| formula | system | functional | remark | thermochemical threshold Eth(0 K) [eV] |
|---|---|---|---|---|
| gas-phase ion-pair formation e⁻ + SeH(hmds) → SeH⁻ + hmds⁺ (rearranged) + e⁻ | hmds: bis(trimethylsilyl)amido | B2GP-PLYP-D3(BJ)//ωB97X-D3(BJ) | not checked against measurements | 6.08 |
| gas-phase dissociative ionization e⁻ + Hf(NHtBu)(OMe)3 → Hf(OMe)3 + NHtBu⁺ (rearranged) + 2 e⁻ | - | PBE0-D3(BJ)//ωB97X-D3(BJ) | not checked against measurements | 9.10 |
| gas-phase DI process e⁻ + GaCl2(NC4H8) → 2e⁻ + GaCl2⁺ + NC4H8 | ligand: pyrrolidino | CCSD(T)//ωB97X-D3(BJ) | not checked against measurements | 11.41 |
| the gas-phase dissociative electron attachment e⁻ + Pd(OH)(hfac) → Pd(hfac)⁻ + OH | hfac: hexafluoroacetylacetonato | r2SCAN-D4//ωB97X-D3(BJ) | not checked against measurements | 0.89 |
| gas-phase dissociative electron attachment e⁻ + WCp2H2 → WCp2H⁻ + H | - | CCSD(T)//ωB97X-D3(BJ) | not checked against measurements; some of this molecule's thresholds have a large triples correction | 2.42 |
| gas-phase dissociative electron attachment e⁻ + Pt(MeCp)Me2(NH2) → PtMe2(NH2)⁻ + MeCp | - | r2SCAN-D4//ωB97X-D3(BJ) | not checked against measurements | 0.53 |
| gas-phase dissociative electron attachment e⁻ + Sb(NEtMe)2(OH) → Sb(NEtMe)2⁻ + OH | - | ωB97M-V//ωB97X-D3(BJ) | not checked against measurements | 2.52 |
| the gas-phase dissociative electron attachment e⁻ + VHEt3 → VEt3⁻ (rearranged) + H | - | r2SCAN-D4//ωB97X-D3(BJ) | not checked against measurements | 1.59 |